DFT results

Compound & Space group & Method & Remark & Result \\
\hline
PtMoNb₂ & Fm3̄m & PET-OMAD-S (machine-learned potential) & - & C11 207.6 GPa; C12 228.0 GPa; C44 73.87 GPa \\
InZr₃N & Pm3̄m & HISS & - & C11 11.90 GPa; C12 227.1 GPa; C44 -7.27 GPa \\
SnCuCl₆ & R3̄ & PBEsol & doubtful: the cell is unstable against strain in DFT & C11 20.32 GPa; C12 32.76 GPa; C13 23.46 GPa; C33 68.84 GPa; C44 -16.24 GPa \\
Lu₃O₄Br & P4/mmm & PBEsol & doubtful: the cell is unstable against strain in DFT & C11 194.8 GPa; C12 74.86 GPa; C13 19.22 GPa; C33 92.72 GPa; C44 -11.85 GPa \\
Rb3YCl6 & R-3 & SevenNet-0 (machine-learned potential) & - & C11 19.26 GPa; C12 14.12 GPa; C13 8.58 GPa; C33 26.78 GPa; C44 -8.87 GPa \\
Ba2Rh2Si & R-3m & SevenNet-0 (machine-learned potential) & - & C11 59.78 GPa; C12 30.61 GPa; C13 1.99 GPa; C33 20.18 GPa; C44 0.00 GPa \\
Mg₅S₄Te & R3m & MACE-MPA-0+D3(BJ) (machine-learned potential) & - & C11 70.80 GPa; C12 41.70 GPa; C13 37.26 GPa; C33 85.40 GPa; C44 -8.16 GPa \\
AgSr₂Sb & R3̄m & PBEsol & - & C11 71.32 GPa; C12 21.26 GPa; C13 22.70 GPa; C33 69.55 GPa; C44 26.51 GPa \\
V₂WTaGe₂ & P4mm & PBEsol & doubtful: the cell is unstable against strain in DFT & C11 200.3 GPa; C12 281.6 GPa; C13 158.3 GPa; C33 371.1 GPa; C44 70.91 GPa \\
AuPtZr₂ & P4/mmm & PET-MAD-S 1.6 (machine-learned potential) & doubtful: it relaxed to a cell whose proportions differ from the given one's by over 8% & C11 149.2 GPa; C12 80.67 GPa; C13 132.2 GPa; C33 192.8 GPa; C44 47.05 GPa \\
Ba2CaLaSb2 & P-4m2 & PBEsol & doubtful: the cell is unstable against strain in DFT & C11 9.32 GPa; C12 62.09 GPa; C13 22.18 GPa; C33 50.68 GPa; C44 7.78 GPa \\
SnCaP₂ & I4̄2d & HSE06 & doubtful: the cell is unstable against strain in DFT & C11 113.4 GPa; C12 44.67 GPa; C13 38.87 GPa; C33 28.86 GPa; C44 22.21 GPa \\
Pt₄Si & I4/m & PET-MAD-S 1.6 (machine-learned potential) & - & C11 257.0 GPa; C12 192.4 GPa; C13 116.8 GPa; C33 182.7 GPa; C44 27.76 GPa \\
GaPb₂La₃ & P3̄m1 & HSE06 & doubtful: the cell is unstable against strain in DFT & C11 49.62 GPa; C12 54.77 GPa; C13 53.06 GPa; C33 40.19 GPa; C44 -13.51 GPa \\
Ni2As & P4/nmm & PBEsol & doubtful: the cell is unstable against strain in DFT & C11 220.9 GPa; C12 151.7 GPa; C13 148.1 GPa; C33 309.5 GPa; C44 -103.3 GPa \\
Sn₂MgS₃ & I4/mmm & PBEsol & - & C11 101.0 GPa; C12 53.75 GPa; C13 20.71 GPa; C33 88.64 GPa; C44 -15.72 GPa \\
YAu2Mg2 & I4/mmm & PET-MAD-S 1.6 (machine-learned potential) & - & C11 72.88 GPa; C12 80.04 GPa; C13 67.65 GPa; C33 134.7 GPa; C44 25.72 GPa \\
TiNb₂Mg & P4/mmm & MACE-MPA-0 (machine-learned potential) & - & C11 201.7 GPa; C12 69.93 GPa; C13 88.32 GPa; C33 192.7 GPa; C44 61.34 GPa \\
Tl₄Sr₂BaO₉ & R32 & PBEsol & doubtful: the cell is unstable against strain in DFT & C11 150.3 GPa; C12 92.98 GPa; C13 65.38 GPa; C33 178.6 GPa; C44 -30.70 GPa \\
WCdInF6 & P312 & vdW-DF-cx & - & C11 10.13 GPa; C12 34.40 GPa; C13 4.16 GPa; C33 15.63 GPa; C44 1.33 GPa \\
SnPdAu₂ & R3m & PET-OMAD-S (machine-learned potential) & - & C11 120.5 GPa; C12 136.7 GPa; C13 94.49 GPa; C33 121.2 GPa; C44 -4.58 GPa \\
LiFeF4 & I-4 & PBEsol & - & C11 9.01 GPa; C12 -4.07 GPa; C13 1.39 GPa; C33 7.49 GPa; C44 0.13 GPa; largest atomic spin magnetic moment 3.829 μB \\
Pt₃Hf₃Ge₂C & I4̄m2 & PET-OMAD-S (machine-learned potential) & - & C11 214.9 GPa; C12 105.3 GPa; C13 152.1 GPa; C33 192.6 GPa; C44 -20.55 GPa \\
Ni₂PtW & I4̄m2 & EAM (force field) & - & C11 132.5 GPa; C12 249.8 GPa; C13 185.1 GPa; C33 296.8 GPa; C44 76.53 GPa \\